CaV2O6 (001) surface (C2/c), 11.1 Å film by HISS → calculated E_gap 5.0 eV
MgHfSn2 (10-10) surface (R-3m), 8.6 Å film by r²SCAN → specific surface energy 0.9 J m⁻²
Hf4AuS8 (F-43m) by HSE → calculated E_gap 0.0 eV
PtNi4Cu4 (110) surface (I4/mmm), 10.7 Å film by HSE → E_vac − EF 4.8 eV
PbVO3Cl (001) surface (Pnma), 3.6 Å film by r²SCAN+rVV10 → electron affinity (EA) 4.9 eV
SrCa2Pt9 (R-3m), Na substituting for Sr, 1 in 4 by MACE-MPA-0 (machine-learned potential) → energy of substitution 2.1 eV
RhPd2In4 (I4/mmm), neutral palladium vacancy, 28-atom cell by LDA → density of states within about 0.4 eV of the Fermi energy 0.516 states/eV per atom
HHgOF (P212121), zinc at the mercury position, 1 in 8 by LDA (remark: doubtful: it includes the strain energy of another functional's geometry) → energy of substitution -2.3 eV
Fe5Si (11-20) surface (P-3m1), 3.9 Å film by GGA-PBEsol → net spin moment 1.9 Bohr magnetons per atom
CaLaCuGa (F-43m), (110) surface, 12.8 Å film by rMS-RPBEl → E_vac − EF 2.9 eV
AgAlS2 (P3m1), carbon at the sulfur position (4-fold site), 1 in 18 by r²SCAN+D3(BJ)-ATM → cell spin magnetic moment 2 μ_B, maximum site-projected spin moment 0.702 μ_B
Ca2LaIn9 (P4/mmm), strontium at the calcium position, 1 in 4 by WC (remark: doubtful: it includes the strain energy of another functional's geometry) → energy of substitution 0.0 eV
NiAl2 (100) surface (I4/mmm), 8.0 Å film by HSE → density of states within about 0.2 eV of the Fermi energy 0.483 states/eV per atom
Pd2AuCu3 (P4/mmm) by r²SCAN+rVV10 → density of states within about 0.2 eV of the Fermi energy 0.256 states/eV per atom
GeBi2S2Te2 (R3m), sheet, 2 layers by LDA (remark: doubtful) → E_vac − EF 4.2 eV
Ti2VSe6 (C2/m) by mBEEF → density of states within about 0.2 eV of the Fermi energy 0.374 states/eV per atom, spin polarization P close to the Fermi level 64.16 %, maximum site-projected spin moment 1.667 μ_B
Ca5P3H (P63/mcm), neutral Ca interstitial, 36-atom cell by LDA (remark: doubtful) → calculated largest energy gap near the Fermi level 0.637 eV
Ga2AlNP2 (100) surface (I-4m2), 3.6 Å film by HSE → calculated E_gap 2.1 eV
PtCuAl6 (Pmmm), gold at the platinum position, 25% Au by OFR2 (remark: doubtful: the k-mesh, or the interpolation on it, may be too coarse) → density of states within about 0.4 eV of the Fermi energy 0.357 states/eV per atom
ScFeIrRh (110) surface (F-43m), 6.5 Å film by r²SCAN → E_vac − EF 4.3 eV
Hf2ZrS4Se2, niobium at the zirconium position in a sheet, 1 in 4 by GGA-PBEsol → energy of substitution 2.1 eV
Al5NP4 (I-4), neutral nitrogen-on-phosphorus antisite, 30-atom cell, from the pure elements by LAK (remark: doubtful: it includes the strain energy of another functional's geometry) → ΔEf -0.2 eV
LaCN2F (Cmcm) by sX-LDA → calculated E_gap 3.6 eV
Mg2SiO4 (Cmc21), sodium at the silicon position, 1 in 6 by PBEsol+SOC → cell spin magnetic moment 2.999 μ_B, maximum site-projected spin moment 0.470 μ_B, magnitude of the largest atomic orbital magnetic moment 0.005 μ_B